{"formula": "N2 Ti1 Zr1", "sg": "#59", "xc": "PET-OMat-S (machine-learned potential)", "volume [Å³/atom]": 10.9}
{"formula": "Cd4 S3 Se3 Zn2", "sg": "#156", "case": "-0.75% biaxial strain in the (0001) plane", "xc": "PET-OMAD-S (machine-learned potential)", "energy relative to the unstrained cell [meV/atom]": 0.803, "mean in-plane stress, positive in tension [GPa]": -0.711}
{"formula": "In3PAsSb", "sg": "Imm2", "xc": "rev-vdW-DF2", "lowest optical phonon at the zone centre (negative if imaginary) [cm⁻¹]": 28.52}
{"formula": "Ba2 Cu3 O8 Y1", "sg": "#123", "case": "+1.5% biaxial strain in the (100) plane", "xc": "DFT-r2SCAN", "lattice constant c [Å]": 11.60, "density [g/cm³]": 6.459, "mean distance to the nearest neighbour [Å]": 2.106, "shortest distance from Cu to its first shell of neighbours [Å]": 1.917, "longest distance from Cu to its first shell of neighbours [Å]": 2.027, "strain normal to the (100) plane [%]": -1.361}
{"formula": "cubic perovskite AlBiO3", "xc": "DFT (LDA)", "remark": "doubtful", "hole mass (harmonic mean over directions) [m_e]": 1.183}
{"formula": "C4 Si2 Ta3 Ti3", "sg": "#156", "xc": "SevenNet-0 (machine-learned potential)", "energy of formation [eV/atom]": -0.78}
{"formula": "WMoTe4", "sg": "P-3m1", "case": "-1.6% biaxial strain in the (0001) plane", "xc": "rev-vdW-DF2", "remark": "doubtful", "energy relative to the unstrained cell [meV/atom]": 6.526}
{"formula": "YLaCl6", "sg": "P-6", "xc": "DFT-PBE", "volume [Å³/atom]": 25.7}
{"formula": "rock-salt ScN", "lab value": "formation enthalpy -68 kcal/mol, or -1.47 eV/atom (298 K)", "xc": "PBE+SOC", "energy of formation [eV/atom]": -1.90}
{"formula": "VNbO4", "sg": "Cmmm", "case": "+3% biaxial strain in the (010) plane, other dimensions held", "xc": "vdW-DF-cx", "net moment [μB/atom]": 0.32}
{"formula": "Bi1 Ga1 In1 P1", "sg": "#8", "xc": "SevenNet-l3i5 (machine-learned potential)", "remark": "without LO-TO splitting", "top optical phonon [cm-1]": 322}
{"formula": "Mo1 S3 Te1 W1", "sg": "#156", "xc": "PET-OMat-S+D3(BJ) (machine-learned potential)", "volume [Å³/atom]": 19.0}
{"formula": "Bi2 Sb1 Se3", "sg": "#156", "case": "+1% biaxial strain in the (0001) plane", "xc": "PBE+D3(BJ)", "strain normal to the (0001) plane [%]": -1.135}
{"formula": "O4 Ti1 Zr1", "sg": "#47", "case": "-1% uniaxial strain along [001]", "xc": "DFT-r2SCAN", "volume [Å³/atom]": 11.6}
{"formula": "Mn3 Sn1", "sg": "#194", "case": "spins alternating (0001) planes", "xc": "RPBE", "net moment [μB/atom]": 0.00}
{"formula": "Ni1 Ru1 Si2", "sg": "#4", "case": "-1.6% uniaxial strain along [001]", "xc": "DFT-PBEsol", "longest distance from Si to its first shell of neighbours [Å]": 2.906, "mean transverse strain [%]": 0.530}
{"formula": "Ga1 In5 P6", "sg": "#115", "xc": "PET-MAD-S 1.6+D3(BJ) (machine-learned potential)", "shear modulus (Hill average) [GPa]": 33.19, "Young's modulus (Hill average) [GPa]": 85.78, "elastic constant C11 [GPa]": 120.4, "elastic constant C12 [GPa]": 30.00, "elastic constant C13 [GPa]": 54.92, "elastic constant C33 [GPa]": 98.66}
{"formula": "AuInSSe", "sg": "I212121", "xc": "DFT-PBE", "density [g/cm³]": 6.599, "mean distance to the nearest neighbour [Å]": 2.529, "lattice constant a [Å]": 5.959, "lattice constant b [Å]": 5.984, "lattice constant c [Å]": 11.93, "mean distance from the Au site to its 4 nearest neighbours [Å]": 2.590}
{"formula": "monoclinic ZrO2", "sg": "P21/c", "lab value": "formation enthalpy -261.5 kcal/mol (monoclinic, 298 K)", "xc": "DFT-r2SCAN", "remark": "doubtful: it includes the strain energy of another functional's geometry", "energy of formation [eV/atom]": -3.75}
{"formula": "Be1 Cd2 S2 Se1", "sg": "#156", "xc": "PET-OMat-S (machine-learned potential)", "shear modulus (Hill average) [GPa]": 15.84, "Young's modulus (Hill average) [GPa]": 43.35, "elastic constant C11 [GPa]": 65.45, "elastic constant C12 [GPa]": 46.47, "elastic constant C13 [GPa]": 39.66, "elastic constant C33 [GPa]": 124.2}
{"formula": "SrRu2As2", "sg": "I4/mmm", "case": "-1% uniaxial strain along [100]", "xc": "DFT-PBEsol", "remark": "without LO-TO splitting", "top optical phonon [cm-1]": 285}
{"formula": "Si4 Ta1 Ti2 Zr1", "sg": "#25", "case": "at 9 GPa", "xc": "DFT-PBEsol", "longest distance from Ta to its first shell of neighbours [Å]": 2.921, "change in volume [%]": -6.277}
{"formula": "In2GaAlAs4", "sg": "Pmm2", "case": "-1.6% biaxial strain in the (100) plane", "xc": "DFT-PBE", "computed smallest direct gap [eV]": 0.473}
{"formula": "Al1 As3 B2", "sg": "#164", "case": "at 3 GPa", "xc": "PBE+D3(BJ)", "volume [Å³/atom]": 15.5}